DFT results

formula	space group	system	functional	remark	substitutional energy [eV]
trigonal Hf2Zr2NbS10	P3m1	selenium replacing sulfur (Se_S) (site 4 of 10), 1 in 30	PET-OMat-S (machine-learned potential)	doubtful: it includes the strain energy of another functional's geometry	0.36
Zn2In3	P63/mmc	Al substituting for In (10-fold site), 1 in 18	HSE06	-	0.30
monoclinic ordered Ge0.25Si0.75	Pm	antimony replacing germanium (Sb_Ge) (next to 3 Ge and 1 Si), 1 in 8	SevenNet-l3i5 (machine-learned potential)	-	0.77
wurtzite-stannite MgCu2SiS4	-	lutetium replacing magnesium (Lu_Mg), 1 in 4	WC	doubtful: it includes the strain energy of another functional's geometry	0.36
orthorhombic SrSi6	Cmcm	aluminum replacing silicon (Al_Si) (site 2 of 3), 1 in 36	r²SCAN	-	-0.31
PtNi3	P63/mmc	Mn substituting for Ni, 1 in 18	GGA-PBEsol	-	-0.49
LaMnIn5	P4/mmm	Cd substituting for In (12-fold site), 1 in 20	HSE06	doubtful: it includes the strain energy of another functional's geometry	0.10
LiScTi2O6	R3	Hf substituting for Ti (6-fold site), 1 in 8	r2SCAN+D3(BJ)	-	-1.04
monoclinic CdZn5S3Se3	Cm	aluminum replacing zinc (Al_Zn) (site 3 of 5), 1 in 15	HSE06	doubtful: it includes the strain energy of another functional's geometry	1.29
tetragonal MgRuFeP2	I-4m2	platinum replacing ruthenium (Pt_Ru), 1 in 5	GGA-PBEsol	-	0.45
monoclinic In5N2As3	Cm	carbon replacing nitrogen (C_N), 1 in 6	WC	doubtful: it includes the strain energy of another functional's geometry	2.26
trigonal Mg6IrBi2	P31m	manganese replacing iridium (Mn_Ir), 1 in 6	MACE-MPA-0 (machine-learned potential)	-	2.35
orthorhombic GaSBr	Pmn2_1	aluminum replacing gallium (Al_Ga), 1 in 8	rVV10	-	-1.15
ZrPdSi	Pnma	Sc substituting for Zr, 1 in 8	WC	doubtful: it includes the strain energy of another functional's geometry	0.14
rhombohedral BiAlO3	R3c	calcium replacing bismuth (Ca_Bi), 1 in 8	HSE06	doubtful: it includes the strain energy of another functional's geometry	-2.42
tetragonal Ti3IrO	I4/mcm	antimony replacing iridium (Sb_Ir), 1 in 8	SOGGA	doubtful: it includes the strain energy of another functional's geometry	0.82
Si5GeSn4	I-4m2	Al substituting for Si (site 3 of 3), 1 in 15	r2SCAN+D3(BJ)-ATM	-	0.21
CoAuSn2	P-3m1	Fe substituting for Co, 1 in 9	r2SCAN+rVV10	doubtful: it includes the strain energy of another functional's geometry	0.33
hexagonal Ba3Ga5	P6_3/mmc	yttrium replacing barium (Y_Ba) (18-fold site), 1 in 12	PET-MAD-S 1.6 (machine-learned potential)	-	1.28
chalcopyrite zinc germanium arsenide	-	lead replacing germanium (Pb_Ge), 1 in 10	GGA-PBEsol	-	0.73
rhombohedral K3ScCl6	R-3	yttrium replacing scandium (Y_Sc), 1 in 4	r²SCAN	-	-0.73
trigonal U2PN2	P-3m1	arsenic replacing phosphorus (As_P), 1 in 6	GGA-PBEsol	-	0.45
L12 Ni3Ge	Pm-3m	tin replacing germanium (Sn_Ge), 1 in 8	LDA	doubtful: it includes the strain energy of another functional's geometry	0.90
Au5AgGa2	I4/mcm	Cu substituting for Ag, 1 in 4	optPBE-vdW	doubtful: it includes the strain energy of another functional's geometry	0.07